Calculated properties

r2SCAN meta-GGA run on TiSi2 (Cmcm), one H atom captured by the Ti monovacancy, H coordination: 2 Si + 2 Ti finished: closest H-Si contact = 1.82 Å, closest H-Ti contact = 1.96 Å, distance from H to the nearest occupied ideal Si lattice site = 1.78 Å, distance from H to the nearest Ti vacancy = 1.9 Å